LAK on r²SCAN+rVV10 geometries predicts that 2H-phase MoSe2 (P63/mmc) with 4.17% Nb-for-Mo substitution (dopant concentration 6.7×10²⁰ cm⁻³) (layered bulk crystal, periodic neutral dopants, pristine r2SCAN+rVV10 cell, no SOC) (remark: the same calculation in HSE06 missed its lab check) has an optical effective mass along c of the undoped host in the rigid-band approximation at the same hole concentration of 1.26 m_e and a rigid-band in-plane (⊥ c) optical effective mass of the undoped host at the same hole density of 0.896 m_e.
TASK on r²SCAN geometries predicts that InGaZnO4 (space group R3m) with 4% Si substitution on the In sublattice (4.9×10²⁰ cm⁻³) (crystalline, separate Ga and Zn layers, periodic dopants (q = 0), undoped r2SCAN cell, w/o SOC) (remark: the same calculation in HSE06 missed its lab check) has a cc component of the optical mass tensor for undoped host bands rigidly filled to the same electron density of 0.376 m_e and a m_opt,⊥c (undoped host, RBA, matched electron concentration) of 0.366 m_e.
HSE06 on r²SCAN geometries gives P-4m2 Si3Ge with 3.8×10²⁰ Al atoms/cm³ occupying 3.12% of the Ge positions (ordered-alloy model without spin-orbit coupling, periodic arrangement of neutral dopant atoms, undoped bulk r2SCAN cell dimensions) (remark: this method missed its lab check) an optical effective mass along c of the undoped host in the rigid-band approximation at the same hole concentration of 0.329 m_e and a rigid-band in-plane (⊥ c) optical effective mass of the undoped host at the same hole density of 0.333 m_e.
TASK on r²SCAN geometries predicts that SnO2 (P42/mnm) at a substitutional Sb doping level of 5.7×10²⁰/cm³ (2.08% of Sn positions) (without spin-orbit coupling, periodic arrangement of neutral dopant atoms, undoped bulk r2SCAN cell dimensions) (remark: the same calculation in HSE06 missed its lab check) has a cc component of the optical mass tensor for undoped host bands rigidly filled to the same electron density of 0.317 m_e and a m_opt,⊥c (undoped host, RBA, matched electron concentration) of 0.383 m_e.
r²SCAN gives SnO2 (P42/mnm) with Ta on 3.12% of the Sn sites (8.6×10²⁰ cm⁻³) (periodic array of neutral dopants, at the undoped r2SCAN lattice, no spin-orbit coupling) (remark: the same calculation in HSE06 missed its lab check) a cc component of the optical mass tensor for undoped host bands rigidly filled to the same electron density of 0.332 m_e and a m_opt,⊥c (undoped host, RBA, matched electron concentration) of 0.405 m_e.
LAK on r²SCAN+rVV10 geometries predicts that 2H-MoS2 (P63/mmc) substitutionally doped with vanadium to 3.7×10²⁰ cm⁻³ (2% of the molybdenum sites) (layered bulk crystal, periodic neutral dopants, pristine r2SCAN+rVV10 cell, no SOC) (remark: the same calculation in HSE06 missed its lab check) has an optical effective mass along c of the undoped host in the rigid-band approximation at the same hole concentration of 0.886 m_e and a rigid-band in-plane (⊥ c) optical effective mass of the undoped host at the same hole density of 0.736 m_e.
r²SCAN on r²SCAN+rVV10 geometries gives 2H-WSe2 (P63/mmc) substitutionally doped with vanadium to 3.2×10²⁰ cm⁻³ (2% of the tungsten sites) (layered bulk crystal, periodic neutral dopants, pristine r2SCAN+rVV10 cell, no SOC) (remark: the same calculation in HSE06 missed its lab check) an optical effective mass along c of the undoped host in the rigid-band approximation at the same hole concentration of 0.962 m_e and a rigid-band in-plane (⊥ c) optical effective mass of the undoped host at the same hole density of 0.810 m_e.
r²SCAN predicts that GaN (P63mc) with Se on 2.78% of the N sites (1.2×10²¹ cm⁻³) (periodic array of neutral dopants, at the undoped r2SCAN lattice, no spin-orbit coupling) (remark: the same calculation in HSE06 missed its lab check) has a cc component of the optical mass tensor for undoped host bands rigidly filled to the same electron density of 0.429 m_e and a m_opt,⊥c (undoped host, RBA, matched electron concentration) of 0.482 m_e.